Calculated properties

At the DFT-r2SCAN level, the (116) facet of tetragonal Pd7Nb (I4/mmm) shows an electron work function of 4.86 eV.

At the DFT-r2SCAN level, the (170) facet of orthorhombic MnCrB3 (Cmcm) shows an electron work function of 4.69 eV.